{"formula": "bare Co(0001)", "case": "reaction CoCp2 → C10H9Co* + H* (by C-H scission; CoCp2 = bis(cyclopentadienyl)cobalt) at a full inhibitor layer of (dimethylamino)trimethylsilane (bound by SiMe3(NMe2) → SiC5H14N* + ½ H2; 2.0 per nm²), less one molecule per cell,, 1.47 nm² cell", "xc": "rev-vdW-DF2//r2SCAN+rVV10", "remark": "not checked against measurements; its electronic state is in doubt", "transition-state energy referenced to the reactants at infinite separation [eV]": -0.85, "ΔE‡ (from the adsorbed state) [eV]": 0.30, "transition-state destabilization by the inhibitor (positive if raised), inhibited minus uninhibited surface at their respective best sites [eV]": 0.20, "reaction energy before product desorption, relative to the separated reactants [eV]": -1.59}
{"formula": "N substituting for O at the 180° domain wall on (110) in ferroelectric orthorhombic (Pca2_1) HfO2", "case": "with the tetragonal pattern reversed and the polar layers in register, charge -1, defect at (0.25, 0.75, 0.25) of the non-polar parent's cell, 3-fold O site, one defect per 73 Å² of wall, wall moving with oxygen crossing the cation plane", "xc": "r2SCAN+rVV10", "remark": "not checked against measurements; depends on the cell's width; uncorrected for its images' field, which can attract the wall", "activation energy of the single wall step that crosses the defect, taken in the easier direction [eV]": 0.236, "domain-wall step barrier through the defect, harder direction [eV]": 0.317, "overall migration barrier of the domain wall past the defect in the easier direction [eV]": 0.340, "overall migration barrier of the domain wall past the defect in the harder direction [eV]": 0.341}
{"formula": "gaseous Al(CH3)3", "xc": "HSE06-D3(BJ)//r2SCAN+rVV10", "remark": "only r2SCAN+rVV10 has a lab check's verdict", "dimerization energy per dimer, negative if bound [eV]": -1.05}
{"formula": "In-Ga-Zn oxide (amorphous, 3:1:2 metal atomic ratio)", "case": "O atom (bonded to 2 In and 2 Zn; 2.68 Å from the defect) at an O vacancy holding one H (charge -1; as H on metal; the missing O was bonded to 3 In and 1 Zn; nearest metals In at 1.7 Å, In at 2.1 Å, In at 2.5 Å, In at 2.7 Å and Zn at 3.7 Å)", "xc": "LAK on r2SCAN geometries", "remark": "such values missed their lab check; a learned potential made the glass; it may ionize in a larger cell; metals trap two of the electrons, and in HSE06 such forms are almost never as stable as charge +1", "electric quadrupole coupling constant C_Q of the O-17 nucleus [MHz]": -2.93}
{"formula": "a free-standing (011) film of 8 cation layers cut from polar orthorhombic (Pca21) HfO2", "case": "polar axis c, with 2 H2O taken up on each face per 37 Å² cell", "xc": "r2SCAN+rVV10", "remark": "not checked against measurements; sensitive to the arrangement of H; the k-mesh can miss a band edge", "depth of the bulk conduction band minimum below the vacuum level of the positive polar face [eV]": -0.32, "electron affinity from the bulk CBM at the negative polar surface [eV]": 2.12}
{"formula": "w-GaN:In with In at 16.7% of cation sites", "case": "(0001) film, εxx = εyy = +1%, single SQS cell (Ga40In8N48)", "xc": "DFT (r2SCAN)", "remark": "not checked against measurements", "k_t² [%]": 2.6}
{"formula": "bare AlN(10-10)", "case": "O atom (bonded to H and C; donating an H bond to N) of intact adsorbed HCOOH, coverage 1.08 per nm²", "xc": "PBEsol ΔSCF on r2SCAN+rVV10 geometries", "remark": "not checked against measurements; at best metastable, as a reacted form is lower", "ΔBE(O 1s) vs. O bonded to H and C in HCOOH(g) [eV]": -3.93}
{"formula": "Ru(0001) fully covered with fcc-site H", "case": "N atom (bonded to H, 2 C and Zr) of intact adsorbed Zr(NMe2)4, adsorbed at an areal density of 0.99/nm²", "xc": "r2SCAN+rVV10", "remark": "partly dissociated, with a bond stretched by over 18%; a bond of the surface opens", "d(N–H) [Å]": 1.03, "d(N–C) [Å]": 1.47, "d(N–Zr) [Å]": 2.56, "height h above the top non-H atom of the adsorbate-free slab [Å]": 3.3}
{"formula": "Hf single atom on pristine GaS monolayer, free-standing", "xc": "HSE06+rVV10 on r2SCAN+rVV10 geometries", "remark": "the same calculation in r2SCAN+rVV10 missed its lab check; may not be converged; a lower state that displaces an atom of the sheet isn't counted", "binding strength at the deepest site, measured from the isolated atom (positive if bound) [eV]": 2.79}
{"formula": "single Ta atom on freestanding monolayer 1H-MoS2 with an O_S substitutional defect in the upper face", "xc": "RPBE on r2SCAN+rVV10 geometries", "remark": "the same calculation in r2SCAN+rVV10 missed its lab check; a lower state that displaces an atom of the sheet isn't counted", "binding strength at the deepest site, measured from the isolated atom (positive if bound) [eV]": 3.94, "lowest-energy-site energy with respect to an adatom on the pristine monolayer [eV]": -1.63}
{"formula": "bare Ir(111)", "case": "F atom (bonded to Mo; F-Mo 1.84 Å; one of 2 alike) of intact adsorbed MoF6, coverage 0.98 per nm²", "xc": "RPBE ΔSCF on r2SCAN+rVV10 geometries", "remark": "not checked against measurements; partly dissociated, with a bond stretched by over 18%", "F 1s binding energy shift relative to F bonded to Mo in gas-phase MoF6 (work function of the adsorbate-free surface added) [eV]": -4.16}
{"formula": "Pd3B", "sg": "Pnma", "case": "crystal structure from r2SCAN, cell edges c, a, b in order of increasing length", "xc": "r2SCAN with spin–orbit coupling + Boltzmann transport with a constant relaxation time", "remark": "the same calculation in r2SCAN missed its lab check on Hall coefficients for a constant mean free path", "295 K ordinary Hall coeff. (low field, B along a, − for electrons, + for holes) [×10⁻¹⁰ m³/C]": 0.645, "ordinary RH (B ∥ b, B → 0, 295 K) [×10⁻¹⁰ m³/C]": 0.559, "weak-field ordinary Hall constant at 295 K for a c-axis field (positive if hole-like) [×10⁻¹⁰ m³/C]": -4.72, "direction-averaged ordinary low-field Hall coefficient RH at 295 K (negative for electrons) [×10⁻¹⁰ m³/C]": -1.17}
{"formula": "Si3N4", "sg": "P63/m", "case": "β-Si3N4-type structure, in tension along [10-10], other stresses relaxed", "xc": "DFT (PBEsol)", "remark": "not checked against measurements", "critical engineering strain εc at peak tensile stress [%]": 22.5}
{"formula": "the reaction SiH2F2* → SiH2F* + F* on Si-terminated C54-TiSi2(111)", "xc": "optB88-vdW//rev-vdW-DF2", "remark": "not checked against measurements", "reaction energy with each species adsorbed separately [eV]": 0.16}
{"formula": "the first transition state in the aqueous cleavage of the Ge-O bond of Ge(OH)2F-OSiH3 (a cluster model of SiGe's oxide) by water", "case": "3 further explicit waters, in pure water, associative path; at this point: Ge-O forms", "xc": "ωB97M-V/SMD//B3LYP-D4", "WBI of the Ge–O bond to the leaving group": 0.76, "IAO-derived charge of the germanium center [e]": 1.84, "IAO charge on the leaving O [e]": -0.97, "WBI of the forming Ge–O bond": 0.03}
{"formula": "scandium-doped Hf0.5Zr0.5O2 in the polar Pca2_1 phase, Sc on 12.5% of cation sites with compensating V_O on 3.12% of O sites", "case": "single-domain (111) epitaxial film at 0% in-plane biaxial strain, single Hf14Zr14Sc4O62 SQS, 1 ∥ long axis, 3 ∥ polarization defined relative to the fluorite phase", "xc": "r2SCAN+rVV10", "remark": "not checked against measurements; functionals disagree widely", "piezoelectric stress coefficient e33 [C/m2]": -0.08}
{"formula": "bixbyite In2O3", "case": "F_O–C_O center, global-minimum configuration found for each charge state", "xc": "DFT (r2SCAN)", "remark": "not checked against measurements", "ΔV_rel (q = -1, EF = EV) [Å^3]": 10.4, "Ω_rel for q = -1 with EF at the conduction-band minimum [Å^3]": 5.0, "lowest (most negative or least positive) strain derivative of the formation energy among defect orientations, (001) biaxial tension, charge state -1, Fermi level at the valence band maximum [meV/%]": -119, "maximum dE_f/dε over defect orientations for biaxial tensile strain in the (001) plane, q = -1, EF at the VBM [meV/%]": -99, "rate of change of the formation energy with uniaxial-stress tensile strain along [110], q = -1, Fermi energy at the valence band edge, lowest value over orientations [meV/%]": -48, "upper limit over orientations of the formation energy vs. tensile strain slope, uniaxial stress along [110], charge -1, Fermi energy at the valence band edge [meV/%]": -19}
{"formula": "fluorinated wurtzite ZnO(0001) (5.6 bridging F/nm²) after adsorption of 1.8 HF/nm²", "case": "lateral cell area of 1.08 nm²", "xc": "r2SCAN+rVV10", "remark": "a rebuilt layer, which a real surface needn't reach; the polar slab has an unscreened field", "mean net atomic charge (Bader) before modification, surface Zn that gains 1 added F neighbours [e]": 1.32, "mean QTAIM (Bader) atomic charge of surface Zn in the modified surface, 1 added F attached [e]": 1.37, "initial average length of the back bonds to fluorine and oxygen left intact by the modification, for surface zinc that binds 1 of the introduced fluorine atoms [Å]": 2.004, "mean bond length of the unbroken Zn–F and Zn–O backbonds after surface modification (surface Zn bound to 1 of the added F atoms) [Å]": 2.026}
{"formula": "gaseous ZnEt(OSiMe3)", "case": "name: ethyl(trimethylsiloxo)zinc", "xc": "binary-encounter-Bethe (BEB) theory on Hartree-Fock orbitals with an ωB97M-V threshold", "remark": "not checked against measurements", "peak electron-impact TICS [Å²]": 21.1, "electron energy E_max at peak ionization cross section [eV]": 78}
{"formula": "CCNH* → CCN* + H* on Ni/Si-terminated NiSi(111)", "xc": "RPBE//rev-vdW-DF2", "activation energy (Ea) relative to the adsorbed reactant state [eV]": 1.41}
{"formula": "(2×1)-reconstructed Si(100) surface with each dimer atom capped by a single H", "case": "band of the symmetric C-H stretch of CH2 bonded to two C (mixed with the symmetric C-H stretch of CH2 bonded to C and Si; one mode per cell) at the reacting site after the step Si-H* + Si(nPr)Cl3 → Si-Si(nPr)Cl2* + HCl, lateral cell size 1.2 nm²", "xc": "r2SCAN+rVV10", "remark": "not checked against measurements; this method's intensities are noisy on Si and Ge, and weak ones by twofold or more; the product may have lower forms", "surface-normal component of the infrared intensity per cell [km/mol]": 3.9}
{"formula": "bare amorphous InGaZnO4", "case": "Si atom (in SiH3; bonded to 3 H, and to O of the surface) of reacted SiH4 (split into SiH3 (on O) and H (on Ga)), coverage 0.86 per nm²", "xc": "PBEsol ΔSCF on r2SCAN+rVV10 geometries", "remark": "not checked against measurements; one small patch, and a learned potential made the glass; other products may be lower", "Si 2p3/2 core-level shift with respect to Si bound to 4 H atoms in gaseous SiH4 [eV]": -0.90}
{"formula": "w-CoO(0001) with a bridging OH density of 5.7 × 10¹⁴ cm⁻² (Co native oxide model)", "case": "aniline adsorbed, lateral cell area: 1.40 nm²", "xc": "rev-vdW-DF2//r2SCAN+rVV10", "remark": "not checked against measurements; includes a rearrangement of the surface; this method nearly closes the oxide's gap", "adsorption energy of the intact molecule, negative when bound [eV]": -1.43}
{"formula": "In-Ga-Zn oxide (amorphous, 3:2:1 metal atomic ratio)", "case": "Ga atom (neighbours O at 1.85, 1.89, 1.91 and 2.03 Å; H at 1.67 Å; nearest metal Ga at 2.79 Å; 1.67 Å from the defect) at an O vacancy holding one H (charge -1; as H on metal; the missing O was bonded to 2 In and 2 Ga; nearest metals Ga at 2.0 Å, In at 2.1 Å, In at 2.2 Å, Ga at 2.2 Å and In at 3.5 Å)", "xc": "HSE06 ΔSCF on r2SCAN geometries", "remark": "not checked against measurements; a learned potential made the glass; metals trap two of the electrons, and in HSE06 such forms are almost never as stable as charge +1; without the cell's charged background, about 0.2 eV higher per unit of positive charge", "Ga 2p binding energy relative to the average for gallium in the defect-free film [eV]": -0.48}